Calculated properties

We ran LDA on monoclinic Ga2Al2N2AsP (No. 3) and found that its energy of mixing from GaAlNAs and GaAlNP in the P2221 structure is 5.124 meV/atom.